Computed values

With r²SCAN, we obtain for ordered Ga₀.₂₅Al₀.₇₅N in No. 215 (remark: without LO-TO splitting) an ω_max(Γ) of 726 1/cm.
With PBE, we obtain for Ge3S2Se in P-3m1 (remark: without LO-TO splitting) an ω_max(Γ) of 242 1/cm.